Simulation summary

cubic diamond (C), substitutional platinum (Pt<sub>C</sub>), charge -1, spin 3/2, about Td symmetry, nucleus: C with 4 C at 1.49 to 1.56 Å, 2.59 Å from the atom with the most spin, mean of 12 alike by PBEsol on HSE06 geometries → A<sub>iso</sub>(¹³C) -0.26 MHz, b(¹³C) (where A∥ = a + 2b) 0.51 MHz, atomic spin population (Voronoi partitioning) 0.022 electrons
4H-SiC, beryllium–hydrogen complex (Be<sub>Si</sub>–H<sub>i</sub>), 4H polytype, charge 0, spin 1/2, on the quasi-cubic site of Si, about C1 symmetry, nucleus: C with 1 Be at 1.78 Å and 3 Si at 1.85 to 1.87 Å, 3.14 Å from the atom with the most spin by PBEsol on HSE06 geometries → A<sub>iso</sub>(¹³C) 6.00 MHz, b(¹³C) (where A∥ = a + 2b) 8.44 MHz, atomic spin population (Voronoi partitioning) 0.080 electrons
BN (F-43m), carbon–carbon complex (C<sub>B</sub>–C<sub>B</sub>), charge +1, spin 1/2, about Cs symmetry, nucleus: C with 3 N at 1.45 Å, part of the defect and with the most spin by HSE → A<sub>iso</sub>(¹³C) 220 MHz, b(¹³C) (where A∥ = a + 2b) 78.3 MHz, atomic spin population (Voronoi partitioning) 0.609 electrons, local s-channel spin population (PAW-sphere projection) 0.043 electrons, atomic p spin population ρ<sub>p</sub> (PAW sphere) 0.410 electrons
bixbyite In<sub>2</sub>O<sub>3</sub>, oxygen-site carbon (C<sub>O</sub>), charge +3, spin 1/2, about C1 symmetry, nucleus: C with 2 O at 1.28 Å and 1 In at 2.12 Å, part of the defect, 2.12 Å from the atom with the most spin by DD-PBE0 on HSE06 geometries (remark: this charge is never the stable one) → A<sub>iso</sub>(¹³C) 108 MHz, b(¹³C) (where A∥ = a + 2b) 7.40 MHz, atomic spin population (Voronoi partitioning) 0.069 electrons
monoclinic HfO2 (P21/c), C on O's site next to Sc on Hf's site, charge 0, spin 1/2, on the O site with 3 Hf at a mean 2.08 Å, about C1 symmetry, nucleus: C with 1 O at 1.39 Å, 2 Hf at 2.25 to 2.49 Å and 1 Sc at 2.29 Å, part of the defect and with the most spin by HSE → A<sub>iso</sub>(¹³C) 63.6 MHz, b(¹³C) (where A∥ = a + 2b) 59.9 MHz, atomic spin population (Voronoi partitioning) 0.645 electrons, local s-channel spin population (PAW-sphere projection) 0.020 electrons, atomic p spin population ρ<sub>p</sub> (PAW sphere) 0.328 electrons
monoclinic ZrO2 (P21/c), Al on Zr's site next to C on O's site, charge +2, spin 1/2, on the O site with 3 Zr at a mean 2.09 Å, about C1 symmetry, nucleus: C with 2 O at 1.34 to 1.38 Å, 1 Al at 1.94 Å and 1 Zr at 2.63 Å, part of the defect and with the most spin by PBEsol on HSE06 geometries → A<sub>iso</sub>(¹³C) 34.3 MHz, b(¹³C) (where A∥ = a + 2b) 45.9 MHz, atomic spin population (Voronoi partitioning) 0.460 electrons